| formula | case | method | remark | result |
|---|---|---|---|---|
| binding of the NO3⁻ anion to [Cr(NO3)(H2O)5]²⁺ yielding [Cr(NO3)2(H2O)4]⁺ + H2O in water | ligand, in any protonation state: nitrate | PBE0-D3(BJ)/SMD//B3LYP-D4 with no outer waters | the same calculation in ωB97M-V/SMD missed its lab check; the method's mean absolute error on like measurements is 10.0 log units | log₁₀ K_bind (25 °C) 3.6 |
| aqueous complexation reaction [In(H2O)6]³⁺ + C3H6NO2⁻ = [In(C3H7NO2)(OH)(H2O)4]²⁺ + H2O | ligand, in any protonation state: L-alaninate | PBE0-D3(BJ)/SMD//B3LYP-D4 with 12 explicit outer waters | the same calculation in ωB97M-V/SMD missed its lab check; the method's mean absolute error on like measurements is 3.3 log units; a structure keeps a stray imaginary mode | log₁₀ K_bind (25 °C) 9.3 |
| the aqueous equilibrium [ScCl(H2O)5]²⁺ + Cl⁻ ⇌ [ScCl2(H2O)5]⁺ | - | ωB97M-V/SMD//B3LYP-D4 with 12 explicit outer waters plus a DLPNO-CCSD(T) correction found without them | the same calculation in ωB97M-V/SMD missed its lab check; the method's mean absolute error on like measurements is 2.3 log units | log₁₀ K_bind (25 °C) 0.5 |
| aqueous equilibrium [Ce(H2O)8]³⁺ + H2NSO3⁻ ⇌ [Ce(H2NSO3)(H2O)8]²⁺ | ligand, in any protonation state: sulfamate | ωB97M-V/SMD//B3LYP-D4 with no outer waters | this method missed its lab check; the method's mean absolute error on like measurements is 9.3 log units | log₁₀ K_bind (25 °C) 1.6; standard Gibbs energy of reaction (Δ_rG°) at 25 °C -8.9 kJ mol⁻¹ |
| [Rh(H2O)6]^3+ + C2H3N3 <=> [Rh(C2H3N3)(H2O)5]^3+ + H2O (aqueous) | ligand, in any protonation state: 1,2,4-triazole | r2SCAN-D4/SMD//B3LYP-D4 with 12 explicit outer waters | the same calculation in ωB97M-V/SMD missed its lab check; the method's mean absolute error on like measurements is 2.9 log units | log₁₀ K_bind (25 °C) 10.4 |
| aqueous complexation reaction Ru(CH2N5)(H2O)5⁺ + CH2N5⁻ = Ru(CH2N5)2(H2O)4⁰ + H2O | ligand, in any protonation state: 5-aminotetrazolate | r2SCAN-D4/SMD//B3LYP-D4 with no outer waters | the same calculation in ωB97M-V/SMD missed its lab check; the method's mean absolute error on like measurements is 10.1 log units | log₁₀ K_bind (25 °C) 13.9 |
| aqueous-phase reaction [Co(H2O)6]²⁺ + C6H15NO3 → [Co(C6H15NO3)(H2O)2]²⁺ + 4 H2O | ligand, in any protonation state: triethanolamine | PBE0-D3(BJ)/SMD//B3LYP-D4 with no outer waters | the same calculation in ωB97M-V/SMD missed its lab check; the method's mean absolute error on like measurements is 10.0 log units | log₁₀ K_bind (25 °C) 9.8 |
| Br⁻ binding to [Bi(H2O)8]³⁺ in water to give [BiBr(H2O)7]²⁺ and H2O | - | DLPNO-CCSD(T)/CBS//B3LYP-D4 plus ωB97M-V/SMD solvation with no outer waters | the same calculation in ωB97M-V/SMD missed its lab check; the method's mean absolute error on like measurements is 9.5 log units | log₁₀ K_bind (25 °C) 11.4 |